Simulation summary

PBE+D3(BJ) predicts that Ga$_{4}$Te$_{2}$SeS [P3m1] has a lattice constant a of 3.894 Å, a lattice constant c of 16.11 Å, a density of 5.062 g/cm³ and a mean distance to the nearest neighbour of 2.497 Å.
GGA-PBE gives InFeO3 [R32] (-1.5% uniaxial strain along [0001]) a lattice constant a of 5.362 Å, a lattice constant c of 14.06 Å, a density of 6.224 g/cm³, a mean distance to the nearest neighbour of 2.047 Å, a shortest distance from Fe to its first shell of neighbours of 1.988 Å and a longest distance from Fe to its first shell of neighbours of 2.139 Å.